Simulation summary

formula, space group, system, theory, remark, top optical phonon [cm-1]
TaW2Mo5, I4/mmm, -, PBEsol, without LO-TO splitting, 257
MgCd₃Te₄, "P3m1, #156", -, HSE06, without LO-TO splitting, 258
InTiZnGa, "Pmmm, #47", -, HSEsol, without LO-TO splitting, 263
hcp Cd, P63/mmc, -2.25% uniaxial strain along [11-20], r2SCAN, without LO-TO splitting, 69
Cu₂SnSeTe₂, "Cmc2₁, #36", -, PBEsol, without LO-TO splitting, 201
V₃Ta₂MoC₆, "P4mm, #99", -, PBEsol, without LO-TO splitting, 749
CrAsSiO, "P4/nmm, #129", -, CHGNet 0.3.0 (machine-learned potential), doubtful: it relaxed to a cell whose proportions differ from the given one's by over 8%; without LO-TO splitting, 489
CrB-type TaB, -, +0.8% biaxial strain in the (001) plane, HSEsol, without LO-TO splitting, 634
TiTa₂Si₂, "P4/mbm, #127", -, PBEsol, without LO-TO splitting, 497
KBiSeTe, R3m, -, r2SCAN, without LO-TO splitting, 144
Sr₂LaBiO₆, "R-3, #148", on the lattice of Ca2LaBiO6, PBEsol, without LO-TO splitting, 669
Ru2Ir, P-6m2, -, HSE06, without LO-TO splitting, 267
Ta₂NbAsP₂, "Amm2, #38", -2% uniaxial strain along [001], r2SCAN, without LO-TO splitting, 381
Pb₅Se₃Te₂, "Immm, #71", at 4 GPa, LDA, without LO-TO splitting, 153
LaNiAl, "C2/m, #12", -, MACE-MPA-0 (machine-learned potential), without LO-TO splitting, 287
Ni₃SnN, "Pm-3m, #221", -3% biaxial strain in the (111) plane, PBEsol, without LO-TO splitting, 528
BaCuSn3, I4mm, +1% biaxial strain in the (100) plane, MACE-MPA-0 (machine-learned potential), without LO-TO splitting, 159
Mg3Cd2ZnS6, P-4m2, -, PET-OMat-S (machine-learned potential), without LO-TO splitting, 385
Ca₃W₂P₆, "I4/mmm, #139", -, r2SCAN, without LO-TO splitting, 486
dehydroxylated pyrophyllite (Al₂Si₄O₁₁), "P-1, #2", "+1.5% uniaxial strain along [010], other dimensions held", HSE06+D3(BJ), without LO-TO splitting, 1141
TiAs₂S₆, "R3, #146", +1.5% biaxial strain in the (0001) plane, HSE06+D3, without LO-TO splitting, 418
Hf2Ta3N4, P-3m1, -, SevenNet-0 (machine-learned potential), without LO-TO splitting, 461
MgCuAl, "Imma, #74", at 20 GPa, PBEsol, without LO-TO splitting, 560
Ba₃In₂Zn, "P4/mmm, #123", -, PBEsol, without LO-TO splitting, 98
CrCo2Al, Fm-3m, -, HSE06, without LO-TO splitting, 353
Rb₂TeO₃, "P321, #150", -, HSE06, without LO-TO splitting, 789
Ba₂CaLaSb₂, "P-4m2, #115", on the lattice of Ba2CaScSb2, r2SCAN, without LO-TO splitting, 169
La₂Pd₃Ge, "R-3m, #166", -, PBEsol, without LO-TO splitting, 217
Zr4AlAsN2, P-6m2, -, PET-MAD-S 1.6 (machine-learned potential), without LO-TO splitting, 481
TaPb2CGe2, I-4m2, -, PBEsol, without LO-TO splitting, 515
RbLiCaSe₂, "I-4m2, #119", -, PET-OMAD-S (machine-learned potential), without LO-TO splitting, 314
SrTa₂S₅O, "Cm, #8", "+2% uniaxial strain along [001], other dimensions held", r2SCAN, without LO-TO splitting, 550